Calculated properties

[r2SCAN+rVV10] Bi2SnTe (P4/nmm): mean Bader basin volume (Sn) = 26.7 Å³, mean Bader basin volume (Bi) = 33.6 Å³, mean Bader basin volume (Te) = 38.8 Å³